DFT results

C49 ZrSi2(100) surface (slab thickness = 9.2 Å) was studied in SCAN+rVV10 (remark: doubtful: it includes the strain energy of another functional's geometry), where its surface energy equals 2.21 J/m2.

Within PBEsol, WPt2Ni2(100) surface in C2/m, #12 (slab thickness = 9.0 Å) is found to have a surface energy of 3.29 J/m2.

Within rev-vdW-DF2, PdAgSn4(101) surface in P4/mmm, #123 (slab thickness = 15.1 Å) (remark: doubtful: it includes the strain energy of another functional's geometry) is found to have a surface energy of 0.57 J/m2.

Within LDA, the (001) surface of Hf2Ir in I4/mmm (20.8 Å film) (remark: doubtful: it includes the strain energy of another functional's geometry) is found to have a surface energy of 2.28 J/m2.